{"compound": "pristine α-Al2O3(0001)", "system": "surface Al atom (bonded to 5 O; 1.1 Å below the adsorbate-free surface's top heavy atom; one of 2 alike) beside reacted NF3 (split into NO (with O from the slab, with no bond to the surface) and 3 × F (on Al)), adsorbate coverage of 0.73 per nm²", "method": "PBEsol ΔSCF on r2SCAN+rVV10 geometries", "remark": "its lab check passed, but had no case like this; other products may be lower", "binding energy offset of the aluminum 2p3/2 photoemission peak from the substrate's own peak [eV]": 0.13}